DFT results

We ran r2SCAN on gamma-Ge₄O₉Pb (remark: signs depend on the cell's orientation) and found that its piezoelectric stress coefficient (e34) is -0.44 C/m² and its piezoelectric stress coefficient (e36) is -0.43 C/m².

We ran r2SCAN on defect chalcopyrite Al₂HgSe₄ (remark: signs depend on the cell's orientation) and found that its piezoelectric stress coefficient (e14) is 0.26 C/m², its piezoelectric stress coefficient (e15) is -0.15 C/m², its piezoelectric stress coefficient (e31) is -0.07 C/m² and its piezoelectric stress coefficient (e36) is 0.17 C/m².

We ran r2SCAN+rVV10 and r2SCAN on GaSSe [No. 1] (remark: signs depend on the cell's orientation) and found that its piezoelectric stress coefficient (e31) is 0.11 C/m², its piezoelectric stress coefficient (e32) is 0.37 C/m², its piezoelectric stress coefficient (e33) is 0.23 C/m², its piezoelectric stress coefficient (e34) is -0.14 C/m², its piezoelectric stress coefficient (e35) is -0.04 C/m² and its piezoelectric stress coefficient (e36) is 0.09 C/m².

We ran r2SCAN+rVV10 and r2SCAN on KSmGeSe4 [P21] (remark: signs depend on the cell's orientation) and found that its piezoelectric stress coefficient (e14) is 0.01 C/m², its piezoelectric stress coefficient (e16) is -0.04 C/m², its piezoelectric stress coefficient (e21) is 0.11 C/m², its piezoelectric stress coefficient (e22) is 0.29 C/m², its piezoelectric stress coefficient (e23) is -0.08 C/m² and its piezoelectric stress coefficient (e25) is 0.01 C/m².

We ran r2SCAN+rVV10 and r2SCAN on CaS₄Sb₂ [No. 5] (remark: signs depend on the cell's orientation) and found that its piezoelectric stress coefficient (e34) is -0.25 C/m² and its piezoelectric stress coefficient (e36) is -0.22 C/m².

When HfZr3O8 [I-42m] is calculated with r2SCAN (remark: signs depend on the cell's orientation), the piezoelectric stress coefficient (e14) is 0.84 C/m² and the piezoelectric stress coefficient (e36) is 0.19 C/m².

We ran r2SCAN+U and HSE06 on MgSc2MoO6 [P1] (remark: signs depend on the cell's orientation) and found that its piezoelectric stress coefficient (e31) is -0.36 C/m², its piezoelectric stress coefficient (e32) is -0.11 C/m², its piezoelectric stress coefficient (e33) is -0.59 C/m², its piezoelectric stress coefficient (e34) is 0.13 C/m², its piezoelectric stress coefficient (e35) is 0.20 C/m² and its piezoelectric stress coefficient (e36) is -0.04 C/m².

We ran r2SCAN on AuGaS₂ [No. 9] (remark: signs depend on the cell's orientation) and found that its piezoelectric stress coefficient (e31) is 0.01 C/m², its piezoelectric stress coefficient (e32) is 0.06 C/m², its piezoelectric stress coefficient (e33) is -0.02 C/m² and its piezoelectric stress coefficient (e35) is -0.04 C/m².